Calculated properties

| compound | system | theory | remark | result |
|---|---|---|---|---|
| clean Cu(111) surface | reaction CoCp(CO)2 → Co(C5H5)(CO)* + CO* (CoCp(CO)2 = dicarbonyl(cyclopentadienyl)cobalt) at a full inhibitor layer of aniline (bound by aniline → C6H6N* + ½ H2; 5.4 per nm²), less one molecule per cell,, surface cell area 1.48 nm² | r²SCAN+rVV10 | not checked against measurements | adsorbed-product state energy with respect to the isolated reactants 1.17 eV |
| hydroxylated α-cristobalite SiO2(101) (4.9 single silanols/nm²) | reaction O-H* + RuCp2 → O-Ru(C5H5)* + CpH (RuCp2 = bis(cyclopentadienyl)ruthenium), surface cell area 1.63 nm² | r²SCAN+rVV10 | not checked against measurements | adsorbed-product state energy with respect to the isolated reactants 0.35 eV; reaction energy from the separated reactants to the separated products 2.24 eV; by-product desorption energy 1.89 eV |
| hydroxylated monoclinic HfO2(-111), with 2.3 terminal OH and 2.3 bridging OH per nm² | reaction [C4H9S]* + HfCl4 → Cl* + [C4H9S]HfCl3* at a full inhibitor layer of butanethiol (bound by BuSH + OH* → C4H9S* + H2O; 3.8 per nm²), 1.31 nm² cell | optB88-vdW//r²SCAN+rVV10 | not checked against measurements; in the adsorbed product the ligand only bridges to the surface | adsorbed-product state energy with respect to the isolated reactants -1.58 eV |
| clean W(110) surface | reaction [C6H6N]* + Hf(MeCp)2Me(OMe) → Me* + [C6H6N]Hf(MeCp)2(OMe)* (Hf(MeCp)2Me(OMe) = methoxo(methyl)bis(methylcyclopentadienyl)hafnium) at a full inhibitor layer of aniline (bound by aniline → C6H6N* + ½ H2; 2.7 per nm²), surface cell area 1.48 nm² | optB88-vdW//r²SCAN+rVV10 | not checked against measurements | adsorbed-product state energy with respect to the isolated reactants -1.11 eV |
| bare TiN(100) surface | reaction Si2Cl6 → Si(SiCl3)Cl2* + Cl* at a full inhibitor layer of butanethiol (bound by BuSH → C4H9S* + ½ H2; 5.6 per nm²), less one molecule per cell,, surface cell area 1.78 nm² | r²SCAN+rVV10 | not checked against measurements; a product has no bond to the surface, and might desorb; includes a rearrangement of the surface; other bonds change too; the inhibitors move aside, over an unknown barrier; the reference layer relaxed to a lower form | adsorbed-product state energy with respect to the isolated reactants -0.02 eV |
| clean Ru(0001) surface | reaction CCTBA → C12H9Co2O6* + H* (by C-H scission; CCTBA = dicobalt hexacarbonyl tert-butylacetylene) at a full inhibitor layer of (dimethylamino)trimethylsilane (bound by SiMe3(NMe2) → SiC5H14N* + ½ H2; 1.9 per nm²), less one molecule per cell,, surface cell area 1.57 nm² | r²SCAN+rVV10 | not checked against measurements | adsorbed-product state energy with respect to the isolated reactants -8.13 eV |